We ran r2SCAN molecular dynamics on the recoil ejection of AlBr from the surface of initially bare Al(110), then modified (added Br: 4.4 per nm²) (kick along the outward normal to the group AlBr as a whole, which has 7 Al-Al bonds to the surface and whose Al lies 2.31 Å below the highest atom, 0.90 nm² cell at 0 K, one trajectory after a recoil of 3.15 eV) and found that its force on AlBr at 280.33 fs (positive back toward the surface) is 0.17 eV/Å and its force on AlBr at 381.62 fs (positive back toward the surface) is 0.00 eV/Å.